Calculated properties

r2SCAN+rVV10 run on H2 adsorbed on bare hexagonal La2O3(0001), coverage 0.83 per nm², intact finished: shortest H(adsorbate)-La(surface) bond length = 2.85 Å, largest change in H–H bond distance upon adsorption = 0.007 Å